Calculated properties

formula & space group & system & theory & result \\
\hline
CaAuZn2Si & I4mm & -3.6% uniaxial strain along [100], other dimensions held & HSE06 & density of states within about 0.2 eV of the Fermi level 0.279 states/eV per atom; energy relative to the unstrained cell 10.65 meV/atom; uniaxial stress, positive in tension -4.942 GPa \\
Ga$_2$PtRuTi$_2$ & P$\bar{6}$m2 & - & rVV10 & density of states within about 0.2 eV of the Fermi level 0.622 states/eV per atom \\
TiPdGeSi & Pmn21 & - & HSE06 & density of states within about 0.2 eV of the Fermi level 0.349 states/eV per atom; shear modulus (Hill average) 59.76 GPa; Young's modulus (Hill average) 156.2 GPa; Poisson's ratio (Hill average) 0.307; longitudinal speed of sound in a polycrystal 5.680 km/s; transverse speed of sound in a polycrystal 2.998 km/s \\
ZrAgCu4 & F-43m & - & PBEsol & density of states within about 0.2 eV of the Fermi level 0.558 states/eV per atom \\